Task: estimate the r2SCAN meta-GGA result for antiperovskite Sr3NSb.
Answer: longitudinal speed of sound in a polycrystal 4.727 km/s, transverse speed of sound in a polycrystal 2.965 km/s and elastic Debye temperature 319.9 K

Task: estimate the r2SCAN meta-GGA result for a neutral La vacancy (site 1 of 3) in La5As4Bi (R-3m) (40-atom cell, from the pure elements).
Answer: formation energy 7.1 eV

Task: estimate the EAM (force field) result for WMo (P4/nmm).
Answer: volume 16 Å³ per atom

Q: What does r2SCAN meta-GGA give for a (10-10) slab of LaCuIn (P-62m) (19.3 Å film)?
A: The mean distance to the nearest neighbour is 2.909 Å, the distance between the film's outermost nuclei is 18.27 Å and the shortest distance between two atoms is 2.781 Å.

Q: What does r2SCAN+D3(BJ) give for Sb substituting for Te (next to 3 Ta) in Hf2TaS4Te2 (P3m1) (1 in 8)?
A: The lattice constant a is 3.636 Å, the lattice constant c is 18.73 Å, the mean distance from the doped site to its 3 nearest neighbours is 2.851 Å and the change in volume per atom is -0.128 %.

Q: What does HISS+SOC give for a freestanding sheet of CaTlBr3 (P21/m) (1 layer)?
A: The computed band gap is 4.7 eV.

Q: What does r2SCAN+D3(BJ) give for a neutral C vacancy in ZrNb3CN3 (P3m1) (32-atom cell)?
A: The density of states within about 0.4 eV of the Fermi level is 0.358 states/eV per atom.

Task: estimate the DFT (PBEsol) result for a (11-20) slab of YHfPt4Ga2 (P-6m2) (4.3 Å film).
Answer: work function 4.3 eV

Q: What does DFT (PBEsol) give for a neutral Al vacancy (site 5 of 6) in GaAl3As4 (P3m1) (64-atom cell) (remark: doubtful)?
A: The net spin moment of the cell is 1.036 μB.

Task: estimate the r2SCAN meta-GGA result for FeNiMn12Pd2 (Amm2).
Answer: net magnetic moment 2.8 μB per atom

Task: estimate the HSE06 hybrid DFT result for a substitutional Zn impurity at the In site in Pd8In2Bi (Cmmm) (1 in 6).
Answer: substitution energy 0.8 eV

Q: What does HSE06 hybrid DFT give for a (11-20) slab of Pd2In3 (P-3m1) (6.8 Å film)?
A: The work function is 4.3 eV.

Q: What does vdW-DF-cx give for a substitutional Te impurity at the O site in rutile germanium(IV) oxide (P42/mnm) (1 in 32) (remark: doubtful: it includes the strain energy of another functional's geometry)?
A: The substitution energy is 8.9 eV.

Q: What does TM give for a substitutional Se impurity at the Te site in Ba2CuTeO6 (I4/mmm) (1 in 4) (remark: doubtful: it includes the strain energy of another functional's geometry)?
A: The substitution energy is 2.6 eV.

Task: estimate the MACE-MPA-0 (machine-learned potential) result for a neutral Se vacancy (site 1 of 3) in Pb6Se5Te (Pmmm) (24-atom cell, from the pure elements).
Answer: formation energy 2.1 eV

Q: What does r2SCAN meta-GGA give for a (100) slab of KNaSmTaO5 (P4/nmm) (8.5 Å film)?
A: The computed band gap is 0.5 eV.

Task: estimate the r2SCAN+SOC result for Nb substituting for W in W2B (I4/mcm) (1 in 16).
Answer: substitution energy -0.5 eV

Task: estimate the r2SCAN meta-GGA result for a (10-10) slab of La3Pd6Zn2Al (about 10 Å thick (on the ordered crystal's own axes), with Y for the outermost La) (remark: doubtful: the cells may differ in a second way, such as a distortion that only some of them made, so their differences needn't come from the stated change).
Answer: density of states within about 0.2 eV of the Fermi level 0.417 states/eV per atom

Q: What does r2SCAN meta-GGA give for a (001) slab of rutile vanadium(IV) oxide (7.0 Å film) (remark: doubtful)?
A: The mean distance to the nearest neighbour is 1.835 Å, the distance between the film's outermost nuclei is 5.637 Å and the shortest distance between two atoms is 1.790 Å.

Q: What does r2SCAN+D3(BJ) give for a sheet of Mo3S2Se4 (Cm) (2 layers)?
A: The mean electron effective mass is 0.50 electron masses.

Q: What does HISS+SOC give for a substitutional Tl impurity at the K site in RbKAlF5 (Pmmm) (1 in 4)?
A: The computed widest gap near the Fermi level is 6.878 eV and the computed gap between filled and empty levels is 6.878 eV.

Q: What does DFT (PBEsol) give for a (110) slab of MoGaO4 (I41md) (6.9 Å film)?
A: The net magnetic moment is 0.1 μB per atom.

Q: What does HSE06 hybrid DFT give for the (110) surface of RuNi2Ga3 (P4/mmm) (8.5 Å film)?
A: The computed band gap is 0.0 eV.

Q: What does r2SCAN+rVV10 give for Zn25Fe2Se27 (I-4m2) (middle pair)?
A: The computed widest gap near the Fermi level is 0.631 eV and the computed gap between filled and empty levels is 0.631 eV.

Q: What does vdW-DF3-opt2 give for Sc10Ge3Te3 (P-62m)?
A: The density of states within about 0.4 eV of the Fermi level is 0.827 states/eV per atom.

Q: What does r2SCAN meta-GGA give for the (010) surface of In2AlF6 (C2/m) (14.5 Å film) (remark: doubtful)?
A: The work function is 5.6 eV.

Q: What does DFT (PBEsol) give for the (100) surface of LaCoPO (P4/nmm) (3.9 Å film)?
A: The net magnetic moment is 0.0 μB per atom.

Task: estimate the HSE06 hybrid DFT result for Cd2SnSe3S (P1).
Answer: density 5.096 g/cm³, mean distance to the nearest neighbour 2.512 Å, lattice constant a 5.799 Å, lattice constant b 5.826 Å, lattice constant c 7.170 Å and mean distance from Se to its 3 nearest neighbours 2.628 Å

Q: What does DFT (PBEsol) give for neutral antisite Si on the Ge sublattice (next to 1 Si and 3 Sn) in SnGe4Si9 (R3m) (42-atom cell)?
A: The density of states within about 0.4 eV of the Fermi level is 0.093 states/eV per atom.

Q: What does r2SCAN meta-GGA give for a (100) slab of YAu2Ga2 (P4/nmm) (4.3 Å film) (remark: doubtful: the cells may differ in a second way, such as a distortion that only some of them made, so their differences needn't come from the stated change)?
A: The work function is 4.1 eV.

Task: estimate the DFT (PBEsol) result for a substitutional Sn impurity at the In site in DyCu4In (F-43m) (1 in 4) (remark: doubtful: the cells may be in different spin or electronic states, so their differences needn't come from the stated change).
Answer: density of states within about 0.4 eV of the Fermi level 0.884 states/eV per atom, spin polarisation near the Fermi level -82.22 %, net spin moment of the cell 19.08 μB and largest spin moment on one atom 4.690 μB

Task: estimate the revTPSS result for neutral C in an interstitial position in Cr2Pd9Sb (P4/mmm) (24-atom cell).
Answer: density of states within about 0.4 eV of the Fermi level 0.788 states/eV per atom, spin polarisation near the Fermi level 52.12 %, net spin moment of the cell 13.71 μB and largest spin moment on one atom 3.321 μB